Computed values

formula	case	theory	isotropic part of the nitrogen-14 hyperfine tensor [MHz]	¹⁴N anisotropic hyperfine constant b (A∥ = a + 2b) [MHz]	C$_Q$(¹⁴N) [MHz]	η	site spin magnetisation (Voronoi-cell integration) [electrons]	s-orbital spin population in the atom's PAW sphere [electrons]
wurtzite aluminium nitride	(Zn$_{Al}$–Ge$_{Al}$) defect complex, charge +1, spin 1/2, about C1 symmetry, nucleus: N with 3 Al at 1.84 to 1.89 Å and 1 Zn at 1.96 Å, 3.29 Å from the atom with the most spin	DFT-HSE06	2.12	3.28	1.03	0.42	0.060	0.002